Calculated properties

With vdW-DF-cx, we obtain for As2SSe2 in R-3m, no. 166 an average volume per atom of 22.0 Å3/atom.